Computed values

Formula, Symmetry, Method, Largest ω_LO among the polar modes [1/cm]
C-type O₃Sc₂, -, r2SCAN, 719
F₃Ir, "R3̄c, No. 167", r2SCAN, 601
Ca₂CuFeO₃S, "P4/nmm, No. 129", r²SCAN and PBEsol+U, 731
GeLa₂O₈W, "I4̄, No. 82", r2SCAN, 876
BiLaO₄, "I4₁/a, No. 88", r2SCAN, 656
AgBi₅Se₈, "F4̄3m, No. 216", r²SCAN and r²SCAN+rVV10, 183
RbS₂Sc, "R3̄m, No. 166", r2SCAN, 369
FNpO₄P, "P2₁/c, No. 14", r²SCAN and HSE06, 1195
AgCaFTe, "P4/nmm, No. 129", r2SCAN, 385
Ca2Ta2O7, Cmc21, r2SCAN, 883
CoAsO4, C2/m, r²SCAN+U and r²SCAN+U+rVV10, 737
Au₃TaTe₄, "P4̄3m, No. 215", r²SCAN and r²SCAN+rVV10, 191